When a surface Ir atom (bonded to O and 9 Ir, and to C and Co of the adsorbate; 1.2 Å below the adsorbate-free surface's top heavy atom) beside intact adsorbed Co(CO)3(NO) on Ir(111), with a quarter layer of O in fcc hollows (2×2) (coverage 0.98 per nm²) is calculated with RPBE ΔSCF on r²SCAN+rVV10 geometries (remark: its lab check passed, but had no case like this; partly dissociated, with a bond stretched by over 18%; at best metastable, as a reacted form is lower), the Ir 4f7/2 binding energy (referenced to the Fermi level, calibrated to one measured line) is 60.91 eV and the iridium 4f7/2 core-electron binding energy shift (ΔCEBE) from the same level in the substrate is 0.10 eV.